Calculated properties

Formula	Symmetry	System	Method	Remark	Result
CdHgSTe	P3m1	-	DFT (PBEsol)	-	formation energy -0.26 eV/atom
Zn2GaAl3O8	Cm, monoclinic	+2% uniaxial strain along [010]	DFT (PBEsol)	doubtful	hole mass (harmonic mean over directions) 1.468 m_e